DFT results

[MACE-MPA-0 (machine-learned potential)] InAl₅N₅P (P3m1): cell volume per atom = 12.8 Å3/atom
[DFT-r2SCAN] TiCoGe₂Si₂ (R3m): cell volume per atom = 15.4 Å3/atom
[DFT-r2SCAN] Mg₃RuC₄ (Immm): cell volume per atom = 11.1 Å3/atom
[DFT-PBEsol] W₂MoSi₆ (C222), under an applied pressure of 12 GPa: cell volume per atom = 12.7 Å3/atom
[DFT-r2SCAN] In4GaAlN6 (Cm), -2.4% uniaxial strain along [100]: cell volume per atom = 13.7 Å3/atom
[DFT-PBEsol] tetragonal strontium magnesium tungstate, under an applied pressure of 20 GPa: cell volume per atom = 11.0 Å3/atom
[PET-OMat-S (machine-learned potential)] ordered In₀.₅Al₀.₅N (P6̄m2): cell volume per atom = 12.9 Å3/atom
[rev-vdW-DF2] Zr₂Si₃C₃Sn₂ (P3m1): cell volume per atom = 16.5 Å3/atom